DFT results

With r2SCAN, we obtain for AuZr2Sb3 in P-4m2 an avg. Im ε_inter for λ from 800 to 2500 nm of 25. Calculations on In2PtBa3 in C2/c with r2SCAN yield an average net Bader charge per Ba atom of 1.13 e, an average net Bader charge per Pt atom of -1.62 e and an average net Bader charge per In atom of -0.89 e. With r2SCAN, we obtain for Sn2PtCa2 in C2/m an absorption cross section per unit volume of a small sphere in water from 400 to 700 nm of 17 μm²/μm³ and an absorption cross section per unit volume of a small sphere in water from 700 to 1350 nm of 7.5 μm²/μm³. With r2SCAN+rVV10, we obtain for WTe3 in P21/c a Fermi-level DOS including spin-orbit effects of 0.22 per eV per atom. With r2SCAN, we obtain for Pd3Au in Imm2 a computed energy gap of 0.00 eV. With r2SCAN, we obtain for Ag5Mg in P-62m a mean Mg Bader volume of 6.2 Å³ and a mean Ag Bader volume of 19.7 Å³. Calculations on Sm2SiAt2 in R-3m with HSE06 (remark: 4f levels left out) yield a computed min. direct gap of 0.67 eV. With r2SCAN with spin–orbit coupling, we obtain for HfCoRhIn in F-43m a MCA constant of -0.26 MJ/m³ and a magnetocrystalline anisotropy (MCA) of -0.10 meV per magnetic atom.